beta-As2Te3 in R-3m, +1.6% biaxial strain in the (0001) plane, other dimensions held | DFT-LDA | min. optical phonon freq. at Γ (imag. as negative) 31.74 cm^-1
L12 TaCo₃ in #221 | DFT (PBEsol) | density of states within about 0.4 eV of the Fermi energy 1.075 states/eV per atom
La₂AgGa₃ in #156 | PBEsol+SOC (remark: doubtful: it includes the strain energy of another functional's geometry) | formation energy -0.58 eV atom⁻¹
LiTaRuGe in #216 | Hartree-Fock | computed min. direct gap 7.175 eV
ScMg₂Sb in #123 | r2SCAN meta-GGA | density of states within about 0.2 eV of the Fermi energy 0.579 states/eV per atom | ⟨v_F⟩ 5.524 10⁵ m/s | Drude ħω_p (rms average over x, y and z) 5.334 eV | Drude plasma frequency for light polarized in the basal plane 5.550 eV | unscreened plasma frequency along c 4.873 eV | ρ × λ (directional average) 11.85 10⁻¹⁶ Ω m²
Ba₂HFI₂ in #115 | DFT (PBEsol) | computed min. direct gap 3.426 eV
alpha-SnS, at 2 GPa | PET-OMAD-S (machine-learned potential) | average lattice thermal conductivity at 300 K 2.383 W m⁻¹ K⁻¹ | average κ_L at 300 K (isotopically pure) 2.413 W m⁻¹ K⁻¹ [measured: SnS (Pnma) at ambient pressure: thermal conductivity = 3.03 W/(m K) (single crystal, 298 K, lattice part, before Se alloying)]
SrMgZn₂H₄F₄ in #65 | DFT (PBEsol) | V/N 11.9 A^3/atom